DFT results

## IrIn3 (P42/mnm)
DFT (LDA) results
near-Fermi-level density of states (DOS, window half-width ≈ 0.4 eV): 0.336 states/eV per atom

## fcc Fe, substitutional Co dopant (CoFe), 12.5% Co
DFT-r2SCAN results
near-Fermi-level density of states (DOS, window half-width ≈ 0.4 eV): 0.911 states/eV per atom
spin polarization around the Fermi energy: -72.09 %
total spin magnetic moment of the cell: 21.4 μ_B
maximum spin magnetic moment on a single atom: 2.907 μ_B

## NiAs-type AlAs, Zr atom occupying an Al lattice site (ZrAl), 1 in 18
DFT-HSE06 results
remark: doubtful
near-Fermi-level density of states (DOS, window half-width ≈ 0.4 eV): 0.093 states/eV per atom

## AlCu₄La₂Sn₃ (#21), Ga atom occupying a Sn lattice site (GaSn) (4-fold site), 1 in 9
optB88-vdW results
near-Fermi-level density of states (DOS, window half-width ≈ 0.4 eV): 0.423 states/eV per atom

## MnTe₂ (#164), Fe atom occupying a Mn lattice site (FeMn), 1 in 9
rVV10 results
near-Fermi-level density of states (DOS, window half-width ≈ 0.4 eV): 0.704 states/eV per atom
spin polarization around the Fermi energy: -14.02 %
total spin magnetic moment of the cell: 24.77 μ_B
maximum spin magnetic moment on a single atom: 3.246 μ_B

## PtTe2 (P-3m1), Zn substituting for Pt, 1 in 9
DFT-r2SCAN results
near-Fermi-level density of states (DOS, window half-width ≈ 0.4 eV): 0.367 states/eV per atom

## AsTe₃Y₄ (#65), Ni atom occupying an As lattice site (NiAs), 1 in 4
DFT-PBEsol results
near-Fermi-level density of states (DOS, window half-width ≈ 0.4 eV): 0.463 states/eV per atom

## Mg₅Si₃Sr₂ (#35), Ba atom occupying a Sr lattice site (BaSr) (12-fold site), 1 in 6
DFT-HSE06 results
near-Fermi-level density of states (DOS, window half-width ≈ 0.4 eV): 0.208 states/eV per atom

## Sc2CoAl4Ge2 (I4/mmm), Si substituting for Ge, 1 in 8
r2SCAN+rVV10 results
near-Fermi-level density of states (DOS, window half-width ≈ 0.4 eV): 0.281 states/eV per atom

## Ge₃MoSiW (#38), neutral antisite W on the Mo sublattice (WMo), 36-atom cell
DFT-r2SCAN results
near-Fermi-level density of states (DOS, window half-width ≈ 0.4 eV): 0.180 states/eV per atom

## CoTi₃ (#63), neutral Ti vacancy (VTi) (14-fold site), 24-atom cell
DFT-r2SCAN results
near-Fermi-level density of states (DOS, window half-width ≈ 0.4 eV): 1.216 states/eV per atom

## beta-NTa₂, Pb atom occupying a Ta lattice site (PbTa), 1 in 18
mBEEF results
near-Fermi-level density of states (DOS, window half-width ≈ 0.4 eV): 0.373 states/eV per atom